First-principles data

| Formula | Case | Theory | Remark | Correlation energy U [eV] |
|---|---|---|---|---|
| N on O's site in amorphous InGaZnO4 (cooled at 270 K/ps) | at an O site originally bonded to Zn at 1.93 Å, In at 2.06 Å, In at 2.13 Å | DD-PBE0 | a learned potential made the glass; not checked against measurements, and a related check on crystals missed; a single hole may be bound too weakly; one site in one model; includes a lasting rearrangement of the glass | 1.11 |